Within DFT (PBEsol), Pb6SSeTe4 in Cm (-1% biaxial strain in the (100) plane) is found to have a V/N of 30.7 A^3/atom.